First-principles data

[r2SCAN on HSE06 geometries] wurtzite ZnO (P63mc), Au on Zn's site, charge +2, spin 1/2, about Cs symmetry, nucleus: Au with 5 O at 2.01 to 2.31 Å, part of the defect, 2.31 Å from the atom with the most spin (remark: transition-metal guests' couplings missed their lab check; the orbital term is left out, and may be large): isotropic HFCC of gold-197 = 12.6 MHz, ¹⁹⁷Au hyperfine anisotropy parameter (A_∥ − a_iso)/2 = 8.27 MHz